Computed values

(1 1 0)-oriented laurionite-type SrHOI surface, 9.2 Å thick layer
functional: PBEsol
conduction band minimum below the vacuum level: 2.28 eV

(0 0 1)-oriented magnesium tetraboride surface (Pnma), 7.4 Å thick layer
functional: HSE12s
conduction band minimum below the vacuum level: 3.52 eV

(11-20)-oriented BaThSb2 surface (R-3m), 9.2 Å thick layer
functional: HLE17
conduction band minimum below the vacuum level: 3.50 eV

(1 0 0)-oriented Li5CuO4 surface (P-1), 9.9 Å thick layer
functional: HSE06
conduction band minimum below the vacuum level: 2.56 eV

(0 0 1)-oriented LiYS2 surface (I41/amd), 11.0 Å thick layer
functional: HISS
conduction band minimum below the vacuum level: 2.60 eV

(11-20)-oriented PbCd2STe2 surface (P3m1), 7.0 Å thick layer
functional: r2SCAN
conduction band minimum below the vacuum level: 3.46 eV

MgSn3O4 (C2/m), sheet, 2 layers
functional: MVS
conduction band minimum below the vacuum level: 3.27 eV

gallium monosulfide (C2/m), 2D sheet, thickness 1 layer
functional: LDA
conduction band minimum below the vacuum level: 3.89 eV

(1 0 0)-oriented SnGe4Si surface (I-4m2), H-terminated 8.2 Å slab
functional: HSE06
conduction band minimum below the vacuum level: 3.17 eV

sodium monophosphide, film, in (001) orientation,, approximately 10 Å thick, with K on the outermost Na sites
functional: PBEsol
conduction band minimum below the vacuum level: 0.90 eV

(0 1 0)-oriented CdHg2STe2 surface (Cmc21), 7.7 Å thick layer
functional: TASK
conduction band minimum below the vacuum level: 3.71 eV

(1 0 0)-oriented SnGeSSe surface (Pmmn), 8.0 Å thick layer
functional: LDA
conduction band minimum below the vacuum level: 4.03 eV

Ga3TeSeS (Cm), sheet, 2 layers
functional: LDA
remark: doubtful
conduction band minimum below the vacuum level: 3.90 eV

(1 1 0)-oriented Cs5F4Cl surface (C2/m), 8.1 Å thick layer
functional: EV93
conduction band minimum below the vacuum level: 1.19 eV

AcPtI, 2D sheet
functional: HSE06
conduction band minimum below the vacuum level: 4.04 eV

(1 0 0)-oriented strontium dioxide surface (Cmcm), 5.2 Å thick layer
functional: HSE12
conduction band minimum below the vacuum level: 0.97 eV